| Compound | Symmetry | Method | Calculated band gap [eV] |
|---|---|---|---|
| Nb₃WFe₂ | P4/mmm, No. 123 | TM | 0.00 |